r2SCAN+rVV10 predicts that Cs2RbPtO2 in Pnnm has a nearest-neighbour bond length d(Pt–O) of 1.94 Å, a nearest-neighbour bond length d(Cs–O) of 2.86 Å and a nearest-neighbour bond length d(Rb–O) of 2.98 Å.